Calculated properties

r2SCAN predicts that the Cl-P pair (Cl on Cu's site and P on Cu's site) in Cu (Fm-3m) (108-site supercell, 3.09 Å apart, on lattice sites 2.53 Å apart, sharing no host neighbours) has a change in total relaxation volume on association of the two defects of 0.8 Å3, a largest shift in position of any host atom of 0.15 Å, a q<sub>Bader</sub>(Cl) of -0.61 e, a d<sub>min</sub>(Cl-Cu) of 2.34 Å, a distance of the chlorine atom from its nominal lattice position of 0.34 Å and a q<sub>Bader</sub>(P) of -0.57 e.